[mBJ] NaBiSn2O6 (P4mm) (remark: doubtful): reciprocal of the direction-averaged inverse hole effective mass = 2.117 m_0